Simulation summary

tetragonal TaW6Mo [#123] | rev-vdW-DF2 | density of states within about 0.2 eV of the Fermi level: 0.387 states/eV per atom
cubic Cr3Au [#223] | r²SCAN+rVV10 | density of states within about 0.2 eV of the Fermi level: 1.074 states/eV per atom
Hf4TaN4 [I4/m] | HISS | density of states within about 0.2 eV of the Fermi level: 0.191 states/eV per atom
monoclinic Sr2MgGeN [#11] | vdW-DF2 (remark: doubtful) | density of states within about 0.2 eV of the Fermi level: 0.623 states/eV per atom
trigonal Ti6C [#162] | DFT (PBEsol) | density of states within about 0.2 eV of the Fermi level: 0.946 states/eV per atom
tetragonal Rh6IrPt [#123] | LAK | density of states within about 0.2 eV of the Fermi level: 1.220 states/eV per atom
trigonal ZnGeSe [#156], on the lattice of HgGeSe | HSE06 hybrid DFT | density of states within about 0.2 eV of the Fermi level: 0.174 states/eV per atom | mean Fermi velocity: 5.473 10⁵ m/s
Co5Ni3Cu2 [Amm2] | r2SCAN meta-GGA | density of states within about 0.2 eV of the Fermi level: 0.913 states/eV per atom | spin polarisation near the Fermi level: -69.83 % | largest spin moment on one atom: 1.891 μB